Simulation summary

| Compound | Symmetry | System | Theory | Result |
|---|---|---|---|---|
| Hf3PtS2Se6 | P2/m | -0.5% uniaxial strain along [010] | r²SCAN50 | calculated minimum direct band gap 3.132 eV |
| Mn4Pt2CuAg | C222 | +2% biaxial strain in the (001) plane | PBEsol+DMFT | largest long-lived d-shell local moment in the paramagnetic state 3.761 μ_B; maximum equal-time d-shell moment 3.880 μ_B |
| ScNbO4 | P-4m2 | - | PBEsol | formation energy per atom -3.06 eV/atom |
| VWCN | P3m1 | -0.8% uniaxial strain along [1-100] | r2SCAN | volume 9.6 Å³ per atom |